Simulation summary

## RhAl (CsCl prototype), Σ3 (111)[1-10] symmetric tilt grain boundary, W on Al site, one solute atom per 0.61 nm²
RPBE results
remark: not checked against measurements
segregation energy from a substitutional site in bulk RhAl (negative if bound) (most stable site): -0.44 eV

## YB2C2 [P4/mbm, #127], r2SCAN structure
LAK + Boltzmann transport with a constant mean free path results
remark: the same calculation in r2SCAN missed its lab check
apparent carrier density from the size of the mean Hall coefficient at 295 K: 2.36 ×10²² cm⁻³
Hall mobility at 295 K per nm of mean free path: 1.78 cm²/(V s)

## amorphous SiO2 film surface with an areal OH density of 4.1/nm², reaction [C6H14Si]H* + RuO4 → [C6H14Si]ORuO2(OH)* at a full inhibitor layer of butyl(dimethylamino)dimethylsilane (bound by SiMe2(nBu)(NMe2) + H* → SiC6H15* + C2H7N; 2.1 per nm²), less one molecule per cell,, 1.45 nm² cell, gas at 10 Pa
transition-state theory on r2SCAN+rVV10 results
remark: not checked against measurements; one patch of a glass that a learned potential made; the slab has a lower form; with estimated vibrations
log10 of the net rate per site in s⁻¹, ignoring competing reactions (150 °C): -6.0
log10 of the net rate per site in s⁻¹, ignoring competing reactions (250 °C): -4.7
log10 of the net rate per site in s⁻¹, ignoring competing reactions (350 °C): -4.2

## GaP, gallium self-interstitial, in its lowest form at each charge
r²SCAN results
remark: not checked against measurements
relaxation volume (charge +1, Fermi level at the valence band top): 19.2 Å³
relaxation volume (charge +1, Fermi level at the conduction band bottom): 16.1 Å³
slope of the formation energy with tensile biaxial strain in the (001) plane (charge +1, Fermi level at the valence band top): -121 meV/%
slope of the formation energy with tensile strain under uniaxial stress along [110] (charge +1, Fermi level at the valence band top): -59 meV/%

## capacitor at V = 0 (film: wurtzite Al0.67Sc0.33N (0001), both electrodes: TiN (111) with Ti termination), 16 cation planes thick, ordered alloy with zigzag chains of the rarer cation, rock-salt TiN strained to fit the film, abrupt single-domain model
LDA on r2SCAN+rVV10 geometries results
remark: the same calculation in HSE06 missed its lab check; the electrode is strained by up to 5.6%
electron barrier (interface that the polarization points away from): 0.46 eV
electron barrier (interface that the polarization points toward): 1.41 eV
hole barrier (interface that the polarization points away from): 2.35 eV
hole barrier (interface that the polarization points toward): 1.40 eV

## [ZnF3(OH)(H2O)]²⁻(aq), trigonal bipyramidal, singlet
ωB97M-V/SMD//B3LYP-D4 with 12 explicit outer waters results
total intrinsic atomic orbital charge on the outer waters: -0.68 e

## reaction Mo(N(CH3)2)4* → Mo(N(CH3)2)3* + N(CH3)2* on Si-terminated hexagonal MoSi2(10-11)
r2SCAN+rVV10//rev-vdW-DF2 results
remark: this method puts whole depositions too far uphill
reaction energy (each species adsorbed separately): -1.71 eV

## gas-phase dissociation (SiMeCl2)2⁺ → CH3SiCl2SiCl2⁺ + CH3, parent molecule: 1,1,2,2-tetrachloro-1,2-dimethyldisilane
ωB97M-V//ωB97X-D3(BJ) results
remark: not checked against measurements
dissociation energy at 0 K: 1.97 eV

## H⁺ release on reaction of aqueous [SbCl2(OH)2]⁻ with H2O to form [SbCl2(OH)3]²⁻
ωB97M-V/C-PCM//B3LYP-D4 with no outer waters and a literature proton hydration energy results
remark: the same calculation in ωB97M-V/SMD missed its lab check
pKa at 25 °C: 7.2

## rutile-type TiO2 with 2 substitutional Al on the Ti sublattice and 1 vacancy on the O sublattice per 24-formula-unit cell, lowest arrangement found, stress-free, space group Cm, the ideal rutile cell's axes a ≤ b
PBEsol results
remark: the same calculation in r2SCAN+rVV10 missed its lab check; functionals disagree on whether it's polar; the cell is polar, so this may be a frozen ferroelectric's response; undoped rutile TiO2 comes out much too soft
soft-mode frequency along a: 68 cm-1
soft-mode frequency along b: 68 cm-1
soft-mode frequency along c: 34 cm-1
soft-mode share of the ionic permittivity along a: 0.17
soft-mode share of the ionic permittivity along b: 0.17
soft-mode share of the ionic permittivity along c: 0.85

## amorphous HfO2 (6.7 OH per nm²) with Ru(EtCp)2 chemisorbed at a surface O-H site as O-Ru(EtCp)* after loss of one ethylcyclopentadiene molecule, reaction Ru(EtCp)* + H2 → RuH(EtCp)* + H* (with that H on an atom that held the fragment), 1.19 nm² cell
ωB97M-V//r2SCAN+rVV10 results
remark: not checked against measurements; one patch of a glass that a learned potential made; the reference surface relaxed to a lower form
transition-state energy (relative to the separated reactants): 0.56 eV
reaction energy (from the separated reactants to the adsorbed products): 0.44 eV

## amorphous Ta2O5 with 4.7 OH per nm², reaction Ru(tmm)(CO)3 → Ru(tmm)(CO)2* + CO (Ru(tmm)(CO)3 = tricarbonyl(trimethylenemethane)ruthenium) at a full inhibitor layer of ethanol (bound by EtOH + OH* → C2H5O* + H2O; 4.7 per nm²), less one molecule per cell,, 1.27 nm² cell
rev-vdW-DF2//r2SCAN+rVV10 results
remark: not checked against measurements; one patch of a glass that a learned potential made; the slab has a lower form
reaction energy (from the separated reactants to the adsorbed products): 1.41 eV
reaction energy (from the separated reactants to the separated products): 1.54 eV

## MoP [P-6m2, #187], vacancy-assisted cobalt migration, on P's site, paired with a vacancy of P
r²SCAN results
remark: not checked against measurements; an upper bound; activation energies built on it missed their lab check
migration barrier (within the (001) plane): 1.85 eV
upper bound on the migration barrier (in all three dimensions): 3.14 eV
top of the highest hop in which the guest moves (above the lowest guest-vacancy pair): 0.63 eV

## bare, unpassivated (10-10) AlN, N atom (bonded to 2 C, and to Al of the surface) of intact adsorbed pyridine, coverage 1.08 per nm²
r2SCAN on r2SCAN+rVV10 geometries results
Bader charge of N (ground state): -1.49 e

## C2H5* → C2H4* + H* on Ni/Si-terminated NiSi(111)
RPBE//rev-vdW-DF2 results
activation barrier from the adsorbed reactant: 1.66 eV

## aqueous species Cu(OH)2⁻, linear, singlet
B3LYP-D4/C-PCM with 12 explicit outer waters results
mean bond length from Cu to hydroxide: 1.857 Å
mean number of hydrogen bonds donated to the outer waters: 1.7
mean number of hydrogen bonds accepted from the outer waters: 4

## C DB backed by three Si atoms near the interface of SiO2 with the polar faces of 4H-SiC, interface model 3, 0.9 Å into the 4H-SiC from interface 2, the C face, (000-1), of 4H-SiC against SiO2
HISS results
remark: one site in one model; one charge is only metastable; the same calculation in HSE06 failed its lab check
transition level above valence band of 4H-SiC (+1/0): -0.09 eV

## amorphous InGaZnO_x (In/Ga/Zn molar ratio 10/1/1), O atom (of a hydroxyl; neighbours Zn at 2.06 Å (which has 4 O), In at 2.24 Å (6 O), In at 2.30 Å (6 O); H at 0.972 Å; 0.97 Å from the defect) at interstitial H (charge -1; as a hydroxyl; nearest metals Zn at 2.5 Å, In at 2.6 Å, In at 2.7 Å, In at 3.4 Å and In at 3.6 Å)
HSE06 on r2SCAN geometries results
remark: such values missed their lab check; a learned potential made the glass; it may ionize in a larger cell; metals trap two of the electrons, and in HSE06 such forms are almost never as stable as charge +1; includes a lasting rearrangement of the glass
quadrupole coupling C_Q of ¹⁷O: -6.26 MHz
field-gradient asymmetry η: 0.29

## elementary step *Ni(tmeda)Cl2 + *AlI3 → *Ni(tmeda)Cl + *AlClI3 on NiAl(110) (Al/Ni-terminated), tmeda: tetramethylethylenediamine
harmonic transition-state theory on rev-vdW-DF2 results
remark: this method missed its lab check on barriers; an adsorbate has partly split; the saddle is mainly another motion than the bond's breaking; further bonds break past the saddle
log10 of the backward rate constant in s⁻¹ (300 °C, per site at unit coverages): 0.9

## Ge substitutional at the Sn site of freestanding single-layer SnO
r2SCAN+rVV10 results
remark: such values missed their lab check
transition level above valence band (0/-1): 3.30 eV
transition level below conduction band (0/-1): 0.12 eV
transition level relative to the vacuum level (0/-1): -2.56 eV

## initially clean Pt(110) after adsorption of 9.2 Cl atoms per nm², reaction Cl(g) → Cl(surface), 0.87 nm² cell
RPBE//r2SCAN+rVV10 results
remark: r2SCAN+rVV10 missed its lab check; its electronic state is in doubt; r2SCAN+rVV10's magnetism here may be an artefact
mean reaction energy (from zero up to this coverage): -2.36 eV

## isolated neutral H–Hf atom pair, lowest electronic state found, head-on collision, by centre-of-mass energy
scalar-relativistic Hartree-Fock results
remark: not checked against measurements; lacks spin-orbit coupling, which matters here
distance of closest approach (at 1 eV): 1.316 Å
distance of closest approach (at 3 eV): 1.212 Å
distance of closest approach (at 10 eV): 1.006 Å
distance of closest approach (at 30 eV): 0.774 Å
distance of closest approach (at 100 eV): 0.542 Å

## Ruddlesden-Popper Sr2TiO4 with 2 Sn for Ti in 4 formula units, lowest arrangement found, stress-free, space group P21/c, the ideal Ruddlesden-Popper cell's axes a ≤ b, single domain at 0 K and fixed strain
PBEsol results
remark: the same calculation in r2SCAN+rVV10 missed its lab check
lowest principal static permittivity: 16.8
middle principal static permittivity: 27.7
highest principal static permittivity: 28.8

## amorphous InGaZnO4 (a-InGaZnO4), O atom (bonded to 3 Ga; 2.96 Å from the defect) at interstitial H (charge +1; as a hydroxyl; nearest metals Ga at 2.4 Å, Ga at 2.5 Å, Zn at 2.7 Å, Ga at 3.0 Å and Ga at 3.1 Å)
HSE06 on r2SCAN geometries results
remark: such values missed their lab check; a learned potential made the glass
quadrupole coupling C_Q of ¹⁷O: 4.86 MHz